First-principles data

BaHoFe2O5 (No. 51) / r2SCAN+U / electron density of states mass 1.3 m_e / effective density of conduction states at 300 K 3.7e+19 per cm³ / distance to the next conduction band of its spin 0.27 eV / hole mass 8.3 m_e / hole density of states mass 13 m_e / effective density of valence states at 300 K 1.2e+21 per cm³
Ca2VH6 (No. 225) / r2SCAN meta-GGA / electron density of states mass 2.3 m_e / effective density of conduction states at 300 K 8.5e+19 per cm³ / distance to the next conduction band of its spin 0.00 eV / hole mass 23 m_e / hole density of states mass 22 m_e / effective density of valence states at 300 K 2.6e+21 per cm³
Ba2ScO3Br (P4/nmm) / r2SCAN meta-GGA / electron density of states mass 0.82 m_e / effective density of conduction states at 300 K 1.9e+19 per cm³ / distance to the next conduction band 0.42 eV / hole mass 2.6 m_e / hole density of states mass 4.5 m_e / effective density of valence states at 300 K 2.4e+20 per cm³
RbLiCu2Cl4 (I222) / r2SCAN+rVV10 / electron density of states mass 0.64 m_e / effective density of conduction states at 300 K 1.3e+19 per cm³ / distance to the next conduction band 1.05 eV / hole mass 1.4 m_e / hole density of states mass 1.4 m_e / effective density of valence states at 300 K 4.1e+19 per cm³
sodium lanthanum sulfide (NaLaS2) (No. 166) / r2SCAN+rVV10 / electron density of states mass 1.6 m_e / effective density of conduction states at 300 K 4.9e+19 per cm³ / distance to the next conduction band 1.18 eV / hole mass 1.7 m_e / hole density of states mass 5.6 m_e / effective density of valence states at 300 K 3.4e+20 per cm³
C12H6N4 (P21/c) / r2SCAN+rVV10 / electron density of states mass 8.7 m_e / effective density of conduction states at 300 K 6.5e+20 per cm³ / distance to the next conduction band 0.00 eV / hole mass 11 m_e / hole density of states mass 9.7 m_e / effective density of valence states at 300 K 7.6e+20 per cm³
Bi4V2O11 (No. 8) / r2SCAN meta-GGA / electron density of states mass 6.2 m_e / effective density of conduction states at 300 K 3.8e+20 per cm³ / distance to the next conduction band 0.00 eV / hole mass 2.3 m_e / hole density of states mass 2.4 m_e / effective density of valence states at 300 K 9.4e+19 per cm³
Ca4AsBr5 (No. 12) / r2SCAN+rVV10 / electron density of states mass 0.84 m_e / effective density of conduction states at 300 K 1.9e+19 per cm³ / distance to the next conduction band 0.75 eV / hole mass 0.95 m_e / hole density of states mass 2.2 m_e / effective density of valence states at 300 K 8e+19 per cm³